Computed values

## Au3 Co2 Fe2 Ni5 (space group Cm, monoclinic)
r²SCAN results
density of states within about 0.4 eV of the Fermi level: 0.725 states/eV per atom
spin polarisation near the Fermi level: -61.42 %
largest spin moment on one atom: 3.224 μB
energy of mixing from FeCoNi4 and FeCoAu4 in the Amm2 structure: 53.00 meV/atom

## anti-NiAs-type niobium(III) nitride
GGA-PBEsol results
density of states within about 0.4 eV of the Fermi level: 0.211 states/eV per atom

## 6H-BaFeO3 (space group P63/mmc, hexagonal), Li incorporated on the Fe sublattice (Li(Fe)) (site 2 of 2), 1 out of 6
r²SCAN results
density of states within about 0.4 eV of the Fermi level: 0.091 states/eV per atom
spin polarisation near the Fermi level: 23.06 %
net spin moment of the cell: 17 μB
largest spin moment on one atom: 3.712 μB

## Au6 Ca1 Si2 (space group P4/mmm, tetragonal), neutral Si-on-Au antisite defect (Si(Au)) (8-fold site), simulation box of 36 atoms
optB88-vdW results
density of states within about 0.4 eV of the Fermi level: 0.312 states/eV per atom

## Ga3 Ti5 (space group I4/mcm, tetragonal)
r²SCAN results
density of states within about 0.4 eV of the Fermi level: 0.686 states/eV per atom
spin polarisation near the Fermi level: -1.50 %
largest spin moment on one atom: 0.728 μB

## Hf1 N6 Sc5 (space group C2/m, monoclinic)
GGA-PBEsol results
density of states within about 0.4 eV of the Fermi level: 0.121 states/eV per atom
shear modulus (Hill average): 176.3 GPa
Young's modulus (Hill average): 419.3 GPa
Poisson's ratio (Hill average): 0.189
longitudinal speed of sound in a polycrystal: 8.722 km/s
transverse speed of sound in a polycrystal: 5.400 km/s

## HfTaFe4 (space group F-43m), Nb substituting for Ta, 25% Nb
rev-vdW-DF2 results
density of states within about 0.4 eV of the Fermi level: 1.146 states/eV per atom
spin polarisation near the Fermi level: -17.89 %
net spin moment of the cell: 22.57 μB
largest spin moment on one atom: 1.591 μB

## Al5 Pd1 Y1 (space group P4/mmm, tetragonal), Zn incorporated on the Pd sublattice (Zn(Pd)), 1 out of 4
r²SCAN+SOC results
density of states within about 0.4 eV of the Fermi level: 0.292 states/eV per atom

## Ge3 In1 La2 Pd4 (space group P-4m2, tetragonal), neutral Ge vacancy defect (Vac(Ge)) (4-fold site), simulation box of 30 atoms
GGA-PBEsol results
density of states within about 0.4 eV of the Fermi level: 0.666 states/eV per atom

## Ga1 Ir1 O6 Sr1 (space group P312, trigonal), Pb incorporated on the Ga sublattice (Pb(Ga)), 1 out of 6
HSE03 results
remark: doubtful: this method may have relaxed the cell to another structure than the given one
density of states within about 0.4 eV of the Fermi level: 0.342 states/eV per atom

## ScNi6P4 (space group P-6m2), neutral Ni vacancy (4-fold site), 33-atom cell
HSE12s results
density of states within about 0.4 eV of the Fermi level: 0.313 states/eV per atom

## Sc2 Se1 Te1 (space group P63/mmc, hexagonal)
DFT-LDA results
density of states within about 0.4 eV of the Fermi level: 0.484 states/eV per atom

## Cu3 Ga1 Sr4 (space group Pmm2, orthorhombic), neutral Sr vacancy defect (Vac(Sr)) (next to 6 Cu, 1 Ga and 6 Sr), simulation box of 32 atoms
vdW-DF3-opt1 results
density of states within about 0.4 eV of the Fermi level: 0.663 states/eV per atom

## alpha-elemental tin, Lu at a substitutional site (Lu(Sn)), with 6.25% lutetium
GGA-PBEsol results
density of states within about 0.4 eV of the Fermi level: 0.356 states/eV per atom

## Co7Al11Ge (space group P1), close pair
HSE results
density of states within about 0.4 eV of the Fermi level: 0.197 states/eV per atom

## In1 Y1 Zn1 (space group P-62m, hexagonal)
OFR2 results
density of states within about 0.4 eV of the Fermi level: 0.429 states/eV per atom

## Ag2 Sb1 Sn1 Te4 (space group P2/m, monoclinic)
DFT-LDA results
density of states within about 0.4 eV of the Fermi level: 0.333 states/eV per atom

## Hf3 S8 Te2 Zr2 (space group P-3m1, trigonal)
r²SCAN results
density of states within about 0.4 eV of the Fermi level: 0.224 states/eV per atom

## Co1 Ir3 (space group Pm-3m, cubic)
vdW-DF2 results
density of states within about 0.4 eV of the Fermi level: 1.433 states/eV per atom

## CaNbSi2O7 (space group C2), neutral O interstitial, 33-atom cell
v2-sregTM results
density of states within about 0.4 eV of the Fermi level: 0.394 states/eV per atom

## Al3 Nb1 Ru6 Ti2 (space group P-3m1, trigonal)
BEEF-vdW results
density of states within about 0.4 eV of the Fermi level: 0.722 states/eV per atom

## As3 Ga4 N1 (space group Amm2, orthorhombic), neutral Ga vacancy defect (Vac(Ga)) (next to 2 N), simulation box of 32 atoms
r²SCAN results
density of states within about 0.4 eV of the Fermi level: 0.268 states/eV per atom

## Ni1 Sn2 (space group Fm-3m, cubic), neutral Sn vacancy defect (Vac(Sn)), simulation box of 24 atoms
r²SCAN+rVV10 results
remark: doubtful
density of states within about 0.4 eV of the Fermi level: 0.404 states/eV per atom

## Au1 In1 Mg2 (space group P4/mmm, tetragonal), Pb incorporated on the In sublattice (Pb(In)), 1 out of 8
N12 results
density of states within about 0.4 eV of the Fermi level: 0.354 states/eV per atom